Calculations on an aluminum interstitial in chalcopyrite copper aluminum disulfide with HSE06 (remark: further charges may be stable) yield a transition level (+/3+) above E_v of 1.04 eV, a transition level (+/3+) below E_c of 2.11 eV, a transition level (-/+) above E_v of 2.31 eV and a transition level (-/+) below E_c of 0.85 eV.
Calculations on NiPt5P in P4/mmm with r2SCAN yield a density of states at the Fermi level with spin-orbit coupling of 0.51 per eV per atom.
Calculations on CePtAl2 in Cmcm with r2SCAN yield a main component V_zz of the EFG tensor at Pt of 9.08 ×10²¹ V/m² and an electric field gradient asymmetry η at the platinum nucleus of 0.65.
With r2SCAN, we obtain for Zr3Ir in Cmcm, orthorhombic a main component V_zz of the EFG tensor at Ir of 35.9 ×10²¹ V/m², an electric field gradient asymmetry η at the iridium nucleus of 0.08, an absolute value of the nuclear quadrupole coupling constant of iridium of 708 MHz and a highest-frequency Ir NQR line of 355 MHz.